Computed values

Crystal	Space group	Method	Remark	ΔE_mix vs. Cm SnGe₂Te₃ and Cm SnGe₂Se₃ [meV atom⁻¹]
SnGe₂Te₂Se	P1	DFT (LDA)	doubtful: it includes the strain energy of another functional's geometry	10.55